Simulation summary

ωB97X-D3(BJ) run on an intermediate of the gas-phase ligand exchange MoO2Br2 + AlI3 → MoO2BrI + AlBrI2, singlet, with both the old and the new bonds finished: Al-Br distance (bond that the reaction forms) = 2.38 Å, Al-Br Mayer bond order (bond that the reaction forms) = 0.75
r²SCAN+rVV10 run on bare Cu(100) surface, etch step SF6(g) → 2 F (each on 2 Cu) + SF4 (on 1 Cu), where the SF4 is held only through its F, with no bond from its S to the surface (SF6 breaking its S-F bond), 1.01 nm² supercell (remark: a structure isn't fully relaxed) finished: F-S distance at the transition state (a bond that the reaction breaks) = 1.71 Å, lower bound on the transition state's imaginary frequency = 366 cm-1
CCSD(T)//PBE0-D3(BJ) run on gas-phase reaction AlH3(OH2) → AlH3 + H2O finished: bond dissociation enthalpy at 298 K = 75.7 kJ/mol
TASK on r²SCAN geometries run on zirconium-doped R3m InGaZnO4 with a dopant concentration of 3.1×10²¹ cm⁻³ (25% of the indium sites), host crystal with unmixed Ga and Zn layers at its undoped r2SCAN lattice constants, regularly spaced neutral dopants, without spin-orbit effects (remark: the same calculation in HSE06 missed its lab check) finished: rise of the absorption edge (undoped host with as many electrons in rigid bands) = 1.906 eV, optical effective mass (undoped host with as many electrons in rigid bands) = 0.655 m_e, unscreened plasma energy (undoped host with as many electrons in rigid bands) = 2.54 eV
B2GP-PLYP-D3(BJ)//ωB97X-D3(BJ) run on Br atom loss from gaseous IrClBr to form IrCl (remark: not checked against measurements; includes a large, rough spin-orbit shift) finished: bond dissociation energy at 0 K = 3.42 eV
r²SCAN ΔSCF on r²SCAN+rVV10 geometries run on clean a-InGaZnO4 slab, C atom (bonded to 3 H and N; one of 6 alike) of intact adsorbed SiH(NMe2)3, θ = 0.86 nm⁻² (remark: not checked against measurements; one small patch, and a learned potential made the glass; at best metastable, as a reacted form is lower; a bond of the surface opens) finished: core-level C 1s binding-energy shift (relative to C bonded to 3 H and N in gaseous SiH(NMe2)3) = 0.29 eV, initial-state part of the C 1s shift (relative to C bonded to 3 H and N in gaseous SiH(NMe2)3) = 1.50 eV, final-state (screening) part of the C 1s shift (relative to C bonded to 3 H and N in gaseous SiH(NMe2)3) = -1.21 eV
r²SCAN+rVV10//rev-vdW-DF2 run on C2H2* → 2 CH* on Si-precovered Rh(111) (15.9 Si/nm²), supercell area of 1.01 nm² (remark: not checked against measurements; the slab's lower magnetic state isn't used) finished: reaction energy (each species adsorbed separately) = -0.64 eV
r²SCAN ΔSCF on r²SCAN+rVV10 geometries run on α-cristobalite SiO2(101) with 4.9 single silanols per nm², O atom (in C4H10AlO4; bonded to O and C; accepting an H bond from O) of the adsorbed product of the step O-AlMe(OiPr)* + O3 → O-Al(OiPr)(CH2-OOOH)* (earlier: AlMe2(OiPr) monomer binds at O-H and loses Me as CH4), coverage 0.61 per nm² (remark: its lab check passed, but had no case like this; the product may have lower forms) finished: core-level O 1s binding energy (from the vacuum level of the adsorbate-free surface, calibrated to one measured line) = 540.00 eV, core-level O 1s binding-energy shift (relative to the substrate's own line) = 2.03 eV, initial-state part of the O 1s shift (relative to the substrate's own line) = 2.37 eV, final-state (screening) part of the O 1s shift (relative to the substrate's own line) = -0.34 eV